Simulation summary

| Compound | Space group | Theory | Remark | Enthalpy of mixing ΔH_mix from the P4mm end members TiNbMnRu and TiTaMnRu [meV/atom] |
|---|---|---|---|---|
| orthorhombic Mn₃Nb₂Ru₃TaTi₃ | #35 | r2SCAN+rVV10 | doubtful: it includes the strain energy of another functional's geometry | 0.742 |